{"compound": "Ta₂Zn₃Se₃", "space_group": "Pmc2₁, No. 26", "system": "wavelength: 555, thickness: 200", "method": "r2SCAN", "least plasma energy over polarisations [eV]": 0.32, "ratio of the second-greatest to the greatest of the three principal plasma energies": 0.87, "reflectance at 555 nm [%]": 31, "plasmonic quality −ε1/ε2 at 555 nm": 0.00, "lightness L*": 63, "redness a*": 0.00}
{"compound": "MoB", "space_group": "I4₁/amd, No. 141", "system": "wavelength: 1240, thickness: 10", "method": "r2SCAN", "least plasma energy over polarisations [eV]": 4.78, "ratio of the second-greatest to the greatest of the three principal plasma energies": 1, "reflectance at 1240 nm [%]": 75, "plasmonic quality −ε1/ε2 at 1240 nm": 0.33, "lightness L*": 84, "redness a*": -1}
{"compound": "In₄Ge₄O₁₃F", "space_group": "F4̄3m, No. 216", "method": "r2SCAN", "least plasma energy over polarisations [eV]": 2.46, "ratio of the second-greatest to the greatest of the three principal plasma energies": 1, "share of sunlight that a flat surface absorbs [%]": 80, "transmittance of daylight through a film 10 nm thick [%]": 97, "plasmonic quality −ε1/ε2 at 633 nm": 0.00, "reflectance at 633 nm [%]": 5}
{"compound": "Ag₃Rb₁₁O₅", "space_group": "C2/m, No. 12", "method": "r2SCAN+rVV10", "least plasma energy over polarisations [eV]": 0.30, "ratio of the second-greatest to the greatest of the three principal plasma energies": 0.98, "share of sunlight that a flat surface absorbs [%]": 63, "transmittance of daylight through a film 10 nm thick [%]": 87, "plasmonic quality −ε1/ε2 at 633 nm": 0.00, "reflectance at 633 nm [%]": 7}
{"compound": "AuSbTe₄", "space_group": "P3̄m1, No. 164", "system": "wavelength: 633, thickness: 10", "method": "r2SCAN+D4", "least plasma energy over polarisations [eV]": 4.27, "ratio of the second-greatest to the greatest of the three principal plasma energies": 0.98, "reflectance at 633 nm [%]": 76, "plasmonic quality −ε1/ε2 at 633 nm": 1.28, "lightness L*": 87, "redness a*": 3}
{"compound": "AlCuAgLiSe₄", "space_group": "I4̄, No. 82", "method": "r2SCAN+rVV10", "least plasma energy over polarisations [eV]": 1.87, "ratio of the second-greatest to the greatest of the three principal plasma energies": 1, "share of sunlight that a flat surface absorbs [%]": 60, "transmittance of daylight through a film 10 nm thick [%]": 87, "plasmonic quality −ε1/ε2 at 1064 nm": 1.38, "reflectance at 1064 nm [%]": 72}
{"compound": "Bi₂CdO", "space_group": "Pmna, No. 53", "system": "wavelength: 633, thickness: 10", "method": "r2SCAN", "least plasma energy over polarisations [eV]": 0.92, "ratio of the second-greatest to the greatest of the three principal plasma energies": 0.62, "reflectance at 633 nm [%]": 77, "plasmonic quality −ε1/ε2 at 633 nm": 0.77, "lightness L*": 90, "redness a*": 0.00}
{"compound": "Li2IrSb", "space_group": "F-43m", "method": "r2SCAN+rVV10", "least plasma energy over polarisations [eV]": 6.52, "ratio of the second-greatest to the greatest of the three principal plasma energies": 1, "share of sunlight that a flat surface absorbs [%]": 33, "transmittance of daylight through a film 10 nm thick [%]": 40, "plasmonic quality −ε1/ε2 at 633 nm": 0.23, "reflectance at 633 nm [%]": 44}
{"compound": "Hf₆Sc₈ZnN₁₅", "space_group": "C2/m, No. 12", "system": "wavelength: 633, thickness: 10", "method": "PBEsol", "least plasma energy over polarisations [eV]": 3.76, "ratio of the second-greatest to the greatest of the three principal plasma energies": 1, "width of the clear window above the lowest plasmon [eV]": 0.39, "reflectance at 633 nm [%]": 14, "plasmonic quality −ε1/ε2 at 633 nm": 0.00, "lightness L*": 43}
{"compound": "La₅Sr₄C₁₈", "space_group": "P4/mmm, No. 123", "method": "r2SCAN", "least plasma energy over polarisations [eV]": 3.19, "ratio of the second-greatest to the greatest of the three principal plasma energies": 0.69, "share of sunlight that a flat surface absorbs [%]": 45, "transmittance of daylight through a film 10 nm thick [%]": 91, "plasmonic quality −ε1/ε2 at 633 nm": 1.18, "reflectance at 633 nm [%]": 45}
{"compound": "IrAc₄CSeI", "space_group": "P3m1, No. 156", "system": "wavelength: 633, thickness: 10", "method": "r2SCAN", "least plasma energy over polarisations [eV]": 0.18, "ratio of the second-greatest to the greatest of the three principal plasma energies": 1, "reflectance at 633 nm [%]": 30, "plasmonic quality −ε1/ε2 at 633 nm": 0.00, "lightness L*": 63, "redness a*": 2}
{"compound": "Nb₃Ta₃SrBa₄CsO₁₈", "space_group": "Pmm2, No. 25", "method": "r2SCAN", "least plasma energy over polarisations [eV]": 3.55, "ratio of the second-greatest to the greatest of the three principal plasma energies": 0.93, "share of sunlight that a flat surface absorbs [%]": 45, "transmittance of daylight through a film 10 nm thick [%]": 97, "plasmonic quality −ε1/ε2 at 633 nm": 1.60, "reflectance at 633 nm [%]": 58}
{"compound": "AuRb₈CsO", "space_group": "Cmcm, No. 63", "system": "wavelength: 633, thickness: 10", "method": "r2SCAN", "least plasma energy over polarisations [eV]": 1.52, "ratio of the second-greatest to the greatest of the three principal plasma energies": 0.95, "width of the clear window above the lowest plasmon [eV]": 1.07, "reflectance at 633 nm [%]": 49, "plasmonic quality −ε1/ε2 at 633 nm": 1.15, "lightness L*": 67}
{"compound": "Ti₂AlO₄", "space_group": "Fd3̄m, No. 227", "system": "wavelength: 633, thickness: 10", "method": "PBEsol", "least plasma energy over polarisations [eV]": 3.34, "ratio of the second-greatest to the greatest of the three principal plasma energies": 1, "width of the clear window above the lowest plasmon [eV]": 2.07, "reflectance at 633 nm [%]": 60, "plasmonic quality −ε1/ε2 at 633 nm": 1.33, "lightness L*": 76}
{"compound": "Ni₄BaF₁₂", "space_group": "Im3̄, No. 204", "method": "r2SCAN", "least plasma energy over polarisations [eV]": 2.51, "ratio of the second-greatest to the greatest of the three principal plasma energies": 1, "share of sunlight that a flat surface absorbs [%]": 65, "transmittance of daylight through a film 200 nm thick [%]": 52, "plasmonic quality −ε1/ε2 at 555 nm": 0.00, "reflectance at 555 nm [%]": 0.00}
{"compound": "IrK₃B", "space_group": "P4/nmm, No. 129", "method": "r2SCAN", "least plasma energy over polarisations [eV]": 1.27, "ratio of the second-greatest to the greatest of the three principal plasma energies": 1, "share of sunlight that a flat surface absorbs [%]": 41, "transmittance of daylight through a film 10 nm thick [%]": 82, "plasmonic quality −ε1/ε2 at 633 nm": 0.93, "reflectance at 633 nm [%]": 50}